When Ge3N4 (P31c) is calculated with r²SCAN, the n-type DOS effective mass is 0.26 m0, the electron effective density of states (Nc) at 300 K is 3.4e+18 cm^-3, the energy offset of the second conduction band from the first is 1.55 eV, the hole effective mass is 1.5 m0, the m*_DOS,h is 6.0 m0 and the effective valence band density of states (300 K) is 3.7e+20 cm^-3. When C₁₆H₁₆Br₂O₄S₂ (No. 15) is calculated with r²SCAN+rVV10, the n-type DOS effective mass is 12 m0, the electron effective density of states (Nc) at 300 K is 1.1e+21 cm^-3, the energy offset of the second conduction band from the first is 0.00 eV, the hole effective mass is 4.0 m0, the m*_DOS,h is 7.1 m0 and the effective valence band density of states (300 K) is 4.7e+20 cm^-3. When SrPbHg₂F₈ (No. 119) is calculated with r²SCAN, the n-type DOS effective mass is 2.3 m0, the electron effective density of states (Nc) at 300 K is 8.7e+19 cm^-3, the energy offset of the second conduction band from the first is 1.66 eV, the hole effective mass is 3.2 m0, the m*_DOS,h is 5.9 m0 and the effective valence band density of states (300 K) is 3.6e+20 cm^-3. We ran r²SCAN+U on GdMn₃V₄O₁₂ (No. 148) and found that its n-type DOS effective mass is 3.0 m0, its electron effective density of states (Nc) at 300 K is 1.3e+20 cm^-3, its energy distance to the next-lowest conduction band with the same spin orientation is 0.00 eV, its energy separation to the opposite-spin conduction band minimum is 0.87 eV, its hole effective mass is 8.0 m0 and its m*_DOS,h is 11 m0.